Computed values

## zinc blende BP (F-43m, No. 216), Ni interstitial
HSE06 results
Ni–B nearest-neighbour bond length for charge +1: 2.04 angstrom